The reaction GaMe3 → GaMe2* + Me* (dissociative adsorption) on bare Al(111) (1.10 nm² cell) was studied in r2SCAN+rVV10 (remark: this method missed its lab check on barriers), where its surface reaction barrier from the adsorbed reactant, E_act equals 0.07 eV, its saddle-point energy relative to the separated reactants equals -0.51 eV, its energy barrier of the reverse step equals 0.13 eV and its overall activation energy, largest rise from any state to a later one equals 0.07 eV.
Ni at the Σ9 (114)[1-10] symmetric tilt grain boundary in bcc W (substituting for W, 4.69 solute atoms per nm²) was studied in PBEsol with spin–orbit coupling + Landauer transport (remark: the same calculation in r2SCAN missed its lab check on pure metals' clean boundaries; the functionals differ widely on the added resistance; may not be converged), where its ΔRA relative to the clean boundary equals 0.17 fΩ m², its RA product equals 1.77 fΩ m², its mean electron reflectance equals 58.8 % and its Landauer–Büttiker conductance per unit area equals 0.3325 ×10¹⁵ S/m².